{"formula": "Sc6Co3In2Ga", "sg": "Cmmm", "xc": "HSE", "density of states within about 0.4 eV of the Fermi level [states/eV per atom]": 0.333, "spin polarisation near the Fermi level [%]": 12.98, "largest spin moment on one atom [μB]": 1.837}